At the RPBE on r2SCAN geometries level, vacancy-mediated scandium diffusion in molybdenum disilicide (I4/mmm, tetragonal) (occupying the Mo lattice site, associated with a missing Mo atom) (remark: the same calculation in r2SCAN missed its lab check; may not be converged with the cell's size; an upper bound) shows a Q at fixed vacancy concentration of 5.62 eV.

According to RPBE on rescaled rev-vdW-DF2 geometries, H in place of one Rh atom 3.3 Å below the Si-terminated MnP-type RhSi(011) surface (axes b < a < c, H sits at the side of the vacancy, whose formation is included) (remark: the same calculation in rev-vdW-DF2 missed its lab check on pure metals) has an E_sub(H_Rh), references ½ H₂ gas and solid Rh of 2.83 eV.

At the r²SCAN level, an O atom (bonded to 1 In, 1 Ga and 1 Zn; 3.05 Å from the defect) at an O vacancy holding one H (charge +1; as H on metal; the missing O was bonded to 2 In, 1 Ga and 1 Zn; nearest metals Ga at 1.7 Å, In at 2.2 Å, In at 2.5 Å, Zn at 2.5 Å and Ga at 3.2 Å) in amorphous multicomponent oxide with In, Ga and Zn cations in a mole ratio of 2:1:3 (remark: such values missed their lab check; a learned potential made the glass) shows a ¹⁷O quadrupole coupling constant (C_Q) of 4.22 MHz and an electric field gradient asymmetry parameter of 0.41.

At the r²SCAN level, InAlP2 (P-4m2) with Zn on 12.5% of the Al sites (1.4×10²¹ cm⁻³) (ordered alloy, periodic array of neutral dopants, at the undoped r2SCAN lattice, no spin-orbit coupling) (remark: not checked against measurements) shows an energy difference between the valence band edge and the Fermi level (Ev − EF) of 0.258 eV and a conduction band minimum relative to the Fermi level of 2.171 eV.

According to HSE, arsenic substituting for aluminum in alpha-alumina (net magnetization 1 μB (q = +1), 0 μB (q = 0)) (remark: one charge is never the lowest (negative U); such values missed their lab check) has an energy released on relaxing charge state +1 from the equilibrium geometry of charge state 0 to its own of 1.41 eV, a mean number of phonons emitted (Huang–Rhys factor) on relaxing in charge state +1 from the charge 0 geometry of 19, a ħΩ (charge +1, +1/0 configuration coordinate) of 65 meV, an energy released on relaxing charge state 0 from the equilibrium geometry of charge state +1 to its own of 1.61 eV, a mean number of phonons emitted (Huang–Rhys factor) on relaxing in charge state 0 from the charge +1 geometry of 22 and a ħΩ (charge 0, +1/0 configuration coordinate) of 67 meV.

According to r2SCAN+rVV10, orthorhombic antipolar Hf₀.₅Zr₀.₅O₂ (space group No. 61, Pbca) containing strontium on 3.12% and tungsten on 3.12% of its cation sites (fully relaxed Hf₁₅Zr₁₅SrWO₆₄ supercell, one special quasi-random structure) (remark: not checked against measurements) has a theoretical E_gap (counting any defect levels) of 2.77 eV.

At the HSE06 ΔSCF on r2SCAN+rVV10 geometries level, an F atom (bonded to 2 Zn of the surface) of reacted F2 (split into 2 × F (on Zn)) on fluorinated wurtzite-phase ZnO(10-10) carrying 11.9 F/nm² (adsorption density 0.75 nm⁻²) (remark: its lab check passed, but had no case like this; the surface is metastable, as it has a lower form; other products may be lower) shows a F 1s core ionization energy (relative to the vacuum level of the surface with no adsorbate, calibrated using one experimental peak) of 691.48 eV.

At the HSE level, scandium substituting for hafnium in HZO (Pc, monoclinic) (polar orthorhombic phase, Hf and Zr in alternate (001) planes, charge +1, spin 1, about C1 symmetry, nucleus: Hf with 7 O at 2.02 to 2.25 Å, 2.25 Å from the atom with the most spin) (remark: a lower, rearranged state exists; the isotropic part lacks core polarization) shows a ¹⁷⁷Hf A-tensor eigenvalue of smallest magnitude of -6.95 MHz, a ¹⁷⁷Hf A-tensor eigenvalue of intermediate magnitude of -7.68 MHz and a largest-magnitude principal value of the ¹⁷⁷Hf hyperfine tensor of -8.35 MHz.

At the rev-vdW-DF2 level, the transition-state structure for B diffusing into the W(100) slab (between the most stable adsorbed and absorbed (≤ 2.15 Å deep) states of B, at 1.2 atoms/nm²) (remark: the saddle leads to a state with a displaced host atom) shows a vertical offset of B above the highest atoms of the clean substrate of 0.31 angstrom, a shortest B–W distance of 2.18 angstrom and a Bader net atomic charge Q(B) of -0.72 e.

According to r2SCAN+rVV10, ZnS:Ca (25 cat%), layered hexagonal structure with the layers fixed flat (fully relaxed Zn₃₆Ca₁₂S₄₈ supercell, one special quasi-random structure) has a cell volume per cation of 42.37 Å3 and a c/a lattice parameter ratio of 1.380.

At the r2SCAN+rVV10 level, a shorted capacitor of wurtzite AlN (0001) between Ti-ended TiN(111) electrodes (8 cation planes thick, rock-salt TiN strained to fit the film, abrupt single-domain model, with 1 N added for each outermost cation at its top interface, polarized toward the top interface, at the interface that the polarization points toward) (remark: not checked against measurements) shows an interlayer spacing between the last cation layer of the film and the first electrode layer of 2.85 angstrom, an intralayer buckling of the electrode's 1st layer of 0.00 angstrom, a total Bader charge in the interface-side half of the electrode slab of 14.08 e/nm², a mean N Bader charge (outermost N sites of the film) of -2.07 e and a furthest extent of the film's nitrogen beyond its last cation layer towards the electrode of 1.88 angstrom.

According to LAK on r2SCAN geometries, an H atom (neighbours Ga at 1.51 Å (which has 3 O); nearest O at 2.56 and 2.58 Å) at an O vacancy holding one H (charge -1; as H on metal; the missing O was bonded to 1 In and 2 Ga; nearest metals Ga at 1.7 Å, Ga at 1.9 Å, In at 2.2 Å, In at 3.2 Å and Ga at 3.5 Å) in In-Ga-O in the amorphous phase (In:Ga at. ratio 1:2) (remark: such values missed their lab check, which had only other elements; a learned potential made the glass; the structure isn't a minimum in HSE06; metals trap two of the electrons, and in HSE06 such forms are almost never as stable as charge +1) has a nuclear quadrupole coupling constant C_Q of ²H of 0.091 MHz and an electric field gradient asymmetry parameter of 0.04.

According to PBE0-D3(BJ)/SMD//B3LYP-D4, the aqueous cleavage of the Si-O bond of SiF3-OSiH3 (a cluster model of SiO2) by F⁻ (2 further explicit waters, etchant at 1 mol/L, associative path) (remark: this method missed its lab check; no saddle was found, so a constrained structure stands in for it) has a first transition-state free energy referenced to the reactants at infinite separation (silicon–fluorine bond formation, 25 °C) of 28.2 kJ mol⁻¹.

At the GGA-PBEsol level, the band of the antisymmetric N-C stretch of CH3 bonded to N (mixed with the rock of CH3 bonded to N; the lower in wavenumber of 2 such; one mode per cell) at the reacting site after the step O-HfCl3* + Me2NNH2 → O-HfCl2(NHNMe2)* + HCl (earlier: HfCl4 binds at O-H and loses Cl as HCl) on α-cristobalite SiO₂(101) surface with 4.9 single silanol groups per nm² (cell area 1.6 nm²) (remark: such values missed their lab check in r2SCAN+rVV10; the product may have lower forms) shows an ω_harm of 987 cm-1.

At the r²SCAN level, Cr at the Σ13 (31-40)[0001] STGB in hcp Ru (one segregated atom for every 0.83 nm² of boundary) (remark: only its sign was checked against measurements; the host has moments that may be an artifact) shows a Rice-Wang change in cleavage work per impurity atom (negative when embrittling), impurity at its minimum-energy site on either cleaved surface of -0.31 eV and a Δ(2γ_int), solute at its most stable site on either fracture surface of -0.06 J m-2.

At the r²SCAN level, tin substituting for hafnium paired with a hydrogen interstitial defect in monoclinic hafnium oxide (net magnetization 0 μB (q = +1), 1 μB (q = 0)) (remark: one charge is never the lowest (negative U)) shows a configuration coordinate displacement ΔQ for the +1/0 transition of 1.98 amu^½ Å and a largest atomic displacement between the +1 and 0 charge states of 0.16 angstrom.